First-principles data

Compound & Case & Theory & Remark & E$_{seg}$ (best site, relative to the matching site in bulk NiSi, negative if bound) [eV] \\
\hline
interstitial nitrogen impurity at the (101) twin plane of NiSi (MnP prototype) & solute coverage of 0.99 nm⁻² & r²SCAN & not checked against measurements; a lower structure may exist & -1.10 \\